Computed values

Crystal	Space group	Case	Theory	Remark	Formation energy from the elements [eV per atom]	experiment
Cu₄SnAs₁₀	R3m	-	DFT (LDA)	-	0.16	-
ordered In₀.₅Ga₀.₅As	Pmmn	-	DFT-PBEsol	-	0.02	-
VWS₃Te	P3m1	-	DFT-PBE	doubtful: it includes the strain energy of another functional's geometry	-0.61	-
LiICl₂	R3̄m	-	SevenNet-0 (machine-learned potential)	doubtful: it relaxed to a cell whose proportions differ from the given one's by over 8%	-0.85	-
AlBP₂	Amm2	-	r²SCAN+rVV10	doubtful: it includes the strain energy of another functional's geometry	0.12	-
Li2Co3TaO8	R-3m	-	WC	doubtful: it includes the strain energy of another functional's geometry	-1.76	-
LaAgOSe	P3m1	-	DFT-PBEsol	-	-1.66	-
RuAsBr	P6̄m2	-	rev-vdW-DF2	-	0.09	-
BeSc₂P₂S	P6̄m2	-	DFT-PBE	-	-0.94	-
Be3CaO4	I-42m	-	r²SCAN+rVV10	-	-2.78	-
ScY₂InO₆	R3	-	DFT-PBE	-	-3.05	-
AgCrS₂ (silver chromium disulfide)	R3m	-	PET-OMat-S (machine-learned potential)	-	-0.48	-
rutile TiO2	P42/mnm	-	DFT-PBEsol	-	-3.24	formation enthalpy -219 kcal/mol (rutile, 298 K)
WSe₂ (tungsten diselenide)	-	sheet	DFT (LDA)	-	-0.56	-
ordered PtS₁.₅Se₀.₅	P3m1	-	rev-vdW-DF2	-	-0.44	-
PbHg₄SeTe₄	R3m	-	DFT (LDA)	-	-0.12	-
Al₂InGaO₆	P6̄m2	-	MACE-MPA-0 (machine-learned potential)	-	-2.15	-
InB₅As₂Sb₄	P3m1	-	DFT-PBEsol	-	0.33	-
W3MoO12	P4	-	r²SCAN+rVV10	-	-2.26	-
PtIr₃Si₄	P4mm	-	DFT-PBE	-	-0.51	-
BaSrHf₂O₆	Cmmm	-	DFT (r2SCAN)	doubtful: it includes the strain energy of another functional's geometry	-3.73	-
Ta₂Cu	P4/mmm	-	SevenNet-l3i5 (machine-learned potential)	doubtful: it relaxed to a cell whose proportions differ from the given one's by over 8%	0.60	-
Ba₂NbSnO₆	P4/mmm	-	DFT-PBE	-	-2.50	-
InGa₃P₃Sb	Pmm2	-	optB88-vdW	-	-0.26	-
InGaAlP3	P3m1	-	DFT-PBE	-	-0.39	-
Pb₂SnTiO₆	R3m	-	DFT (LDA)	doubtful: it includes the strain energy of another functional's geometry	-2.05	-
B₅P₃Sb₂	R3m	-	PET-OMAD-S (machine-learned potential)	-	0.02	-
ordered Sn₀.₅Ge₀.₅Se	P4/mmm	-	DFT-PBEsol	-	-0.30	-
LaNi2Ge2	I4/mmm	-	PET-OMat-S (machine-learned potential)	-	-0.69	-
TaZrTe₄	P2/m	-	PBE+D3(BJ)	-	-0.59	-
La₂TiAl₃O₉	Cmmm	-	MACE-MPA-0 (machine-learned potential)	-	-3.10	-
YInB₂N₄	Cm	-	PET-OMat-S (machine-learned potential)	-	-0.49	-